{"formula": "alpha-quartz SiO2", "case": "interstitial hydrogen atom", "xc": "DD-RSH-CAM", "remark": "this method missed its lab check", "highest stable charge [e]": 1, "lowest stable charge [e]": -1}
{"formula": "a 4-atom Ru cluster on Ir(111)", "case": "unreacted with the surface", "xc": "r²SCAN+rVV10", "remark": "this method missed its lab check", "energy of the heaped or upright form less the flat-lying form [eV]": 1.40}
{"formula": "a free-standing (001) film of 6 cation layers cut from polar orthorhombic (Pca21) ZrO2", "case": "polar axis c, with 2 HF taken up on each face per 27 Å² cell, faces named by its polarization as cut", "xc": "r²SCAN on r²SCAN+rVV10 geometries", "remark": "not checked against measurements; the film left that phase as it relaxed, and what it became depends on the search; rough, as the bare film leaves this phase", "energy change from the bare film (per HF taken up, negative if favorable) [eV]": -2.267}
{"formula": "La,Ce-codoped t-HfO2 (P42/nmc) with 6.25% La and 3.12% Ce on the cation sublattice and 1.56% of O sites vacant for charge compensation", "case": "stress-free, Hf29La2CeO63 SQS supercell, one configuration", "xc": "r²SCAN+rVV10", "remark": "this method missed its lab check; the tetragonal cell is distorted, and is tetragonal only on average", "mean static permittivity (at fixed strain)": 28.9, "lowest principal static permittivity (at fixed strain)": 25.0, "middle principal static permittivity (at fixed strain)": 26.8, "highest principal static permittivity (at fixed strain)": 35.1}